At the HSE06 on r2SCAN geometries level, CeO2 (space group Fm-3m) (fluorite-type structure, in tension along [111], other stresses relaxed) (remark: the same calculation in r2SCAN missed its lab check) shows an ideal tensile strength (estimated at r2SCAN's peak strain) of 10.7 GPa. At the HSE06 on r2SCAN geometries level, an ordered substitutional alloy with Pb occupying 1/16 of the Ge sites in Ge (space group Fd3̄m) (neutral Ge₁₅Pb supercell, space group F4̄3m, uniaxial tension along [111], all other stress components relaxed) (remark: not checked against measurements; a rough estimate, from a coarse k-mesh; earlier instabilities weren't tested) shows an ideal tensile strength (estimated at r2SCAN's peak strain) of 12.7 GPa. At the PBEsol level, NbN (space group Fm3̄m) (under [110] uniaxial tensile stress) (remark: the same calculation in r2SCAN missed its lab check; in r2SCAN the structure is unstable, or nearly so, even before it's strained; earlier instabilities weren't tested) shows an ideal tensile strength (first peak of the true stress) of 14.5 GPa. At the r2SCAN level, W (space group Im3̄m) (uniaxial tension along [111] superimposed on a constant hydrostatic pressure of 8 GPa, other stress components relaxed, stress and strain relative to the hydrostatic state) (remark: not checked against measurements) shows an ideal tensile strength (first peak of the true stress) of 47.3 GPa and an engineering tensile strain at the peak stress of 25 %. At the RPBE level, an ordered alloy with Be on 1 of 16 Si sites in Si (space group Fd-3m) (neutral Si15Be cell of symmetry F-43m, in tension along [111], other stresses relaxed) (remark: not checked against measurements; earlier instabilities weren't tested) shows an ideal tensile strength (first peak of the true stress) of 18.9 GPa, an engineering tensile strain at the peak stress of 20 % and a change in the ideal tensile strength from the pure host's of 3.1 %. At the RPBE level, Al (space group Fm3̄m) (uniaxial tension along [100] superimposed on a constant hydrostatic pressure of 4 GPa, other stress components relaxed, stress and strain relative to the hydrostatic state) (remark: not checked against measurements; in r2SCAN an instability sets in before the peak) shows an ideal tensile strength (first peak of the true stress) of 15.8 GPa and an engineering tensile strain at the peak stress of 37.5 %. At the r2SCAN level, C (space group Fd3̄m) (uniaxial tension along [111] superimposed on a constant hydrostatic tensile stress of 2 GPa, other stress components relaxed, stress and strain relative to the hydrostatic state) (remark: not checked against measurements) shows an ideal tensile strength (first peak of the true stress) of 84.5 GPa and an engineering tensile strain at the peak stress of 12.5 %. At the PBEsol level, the substitutionally Pb-doped Σ5 (210)[001] symmetric tilt GB in fcc Cu (Pb boundary coverage Γ = 1/(0.14 nm²), extension normal to the boundary at 0 K with the in-plane lattice clamped, bicrystal with 30 sites, least width 3.6 Å and 12 Å between adjacent boundaries) (remark: not checked against measurements; usually a few % past an instability) shows an ideal tensile strength (the highest normal stress) of 10.4 GPa. At the r2SCAN level, an ordered substitutional alloy with P occupying 1/8 of the As sites in GaAs (space group F4̄3m) (neutral Ga₈As₇P supercell, space group F4̄3m, uniaxial tension along [111], all other stress components relaxed) (remark: not checked against measurements; earlier instabilities weren't tested) shows an ideal tensile strength (first peak of the true stress) of 13.4 GPa, an engineering tensile strain at the peak stress of 15 % and a change in the ideal tensile strength from the pure host's of 1.9 %. According to r2SCAN, IrO₂ (space group P4₂/mnm) (rutile-type structure, in tension along [100], other stresses relaxed) (remark: this method missed its lab check; run without spin, though a magnetic state lies lower at the highest stress) has an ideal tensile strength (first peak of the true stress) of 54.3 GPa and a ratio of the ideal strength to the Young's modulus of 0.525. According to RPBE, an ordered substitutional alloy with Y occupying 1/6 of the Al sites in AlN (space group P6₃mc) (hexagonal wurtzite, P31m-symmetric Al₅YN₆ cell with no net charge, stretched along [0001], free of lateral and shear stress) (remark: not checked against measurements; earlier instabilities weren't tested) has an ideal tensile strength (first peak of the true stress) of 27.2 GPa, an engineering tensile strain at the peak stress of 13.6 % and a change in the ideal tensile strength from the pure host's of -23.5 %. According to PBEsol, Ta (space group Im3̄m) (uniaxial tension along [111] superimposed on a constant hydrostatic pressure of 4 GPa, other stress components relaxed, stress and strain relative to the hydrostatic state) (remark: not checked against measurements; in r2SCAN an instability sets in before the peak) has an ideal tensile strength (first peak of the true stress) of 32.5 GPa and an engineering tensile strain at the peak stress of 35 %. At the RPBE level, Re substituting for Mo at the Σ5 (310)[001] symmetric tilt grain boundary in bcc Mo (Re boundary coverage Γ = 1/(0.31 nm²), extension normal to the boundary at 0 K with the in-plane lattice clamped, bicrystal with 52 sites, least width 5.2 Å and 13 Å between adjacent boundaries) (remark: not checked against measurements; usually a few % past an instability) shows an ideal tensile strength (the highest normal stress) of 24.5 GPa. At the PBEsol level, InP (space group F4̄3m) (uniaxial tension along [111] superimposed on a constant hydrostatic pressure of 4 GPa, other stress components relaxed, stress and strain relative to the hydrostatic state) (remark: not checked against measurements; in r2SCAN an instability sets in before the peak) shows an ideal tensile strength (first peak of the true stress) of 17.6 GPa and an engineering tensile strain at the peak stress of 21.5 %. At the HSE06 on r2SCAN geometries level, BN (space group F4̄3m) (under [111] uniaxial tensile stress) (remark: the same calculation in r2SCAN missed its lab check) shows an ideal tensile strength (estimated at r2SCAN's peak strain) of 63.9 GPa. At the r2SCAN level, GaN (space group P6₃mc) (B4 phase, fixed isotropic pressure 4 GPa, tensile axis [0001], all other stresses relaxed, hydrostatic state as the reference for stress and strain) (remark: not checked against measurements) shows an ideal tensile strength (first peak of the true stress) of 39.5 GPa and an engineering tensile strain at the peak stress of 15 %. According to HSE06 on r2SCAN geometries, Ga₂O₃ (space group C2/m) (beta gallium oxide type, a longest, b shortest, beta = 104 deg, stretched along [010] with all other strains free to relax) (remark: the same calculation in r2SCAN missed its lab check; in r2SCAN an instability sets in before the peak) has an ideal tensile strength (estimated at r2SCAN's peak strain) of 24.6 GPa. According to PBEsol, ZrO₂ (space group P4₂/nmc) (tetragonal structure, in tension along [001], other stresses relaxed) (remark: the same calculation in r2SCAN missed its lab check; in r2SCAN an instability sets in before the peak) has an ideal tensile strength (first peak of the true stress) of 18.3 GPa. According to RPBE, HfO₂ (space group P2₁/c) (baddeleyite, a < b < c, β = 100°, uniaxial tensile stress along [101̄]) (remark: the same calculation in r2SCAN missed its lab check; the functionals may not fail in the same way; the crystal gives way abruptly) has an ideal tensile strength (first peak of the true stress) of 8.95 GPa. At the PBEsol level, Ru (space group P6₃/mmc) (uniaxial tension along [21̄1̄0] superimposed on a constant hydrostatic pressure of 4 GPa, other stress components relaxed, stress and strain relative to the hydrostatic state) (remark: not checked against measurements) shows an ideal tensile strength (first peak of the true stress) of 33.6 GPa and an engineering tensile strain at the peak stress of 12.5 %. According to PBEsol, Ir (space group Fm3̄m) (uniaxial tension along [100] superimposed on a constant hydrostatic tensile stress of 2 GPa, other stress components relaxed, stress and strain relative to the hydrostatic state) (remark: not checked against measurements; in r2SCAN an instability sets in before the peak) has an ideal tensile strength (first peak of the true stress) of 51.6 GPa and an engineering tensile strain at the peak stress of 25 %. At the PBEsol level, a perfect crystal of C11b WSi2 (pulled normal to (101) at 0 K with the lateral lattice held and no shear, in its smallest cell, which allows no slip) (remark: not checked against measurements) shows an ideal tensile strength (the highest normal stress) of 43.6 GPa. At the RPBE level, Co (space group P63/mmc) (under a constant hydrostatic pressure of 8 GPa, in tension along [2-1-10], other stresses relaxed, stress and strain counted from the hydrostatic state) (remark: not checked against measurements; the functionals may not fail in the same way) shows an ideal tensile strength (first peak of the true stress) of 10.6 GPa and an engineering tensile strain at the peak stress of 7.5 %. According to r2SCAN, SiC (space group F4̄3m) (under [110] uniaxial tensile stress) (remark: this method missed its lab check) has an ideal tensile strength (first peak of the true stress) of 57.0 GPa and a ratio of the ideal strength to the Young's modulus of 0.116.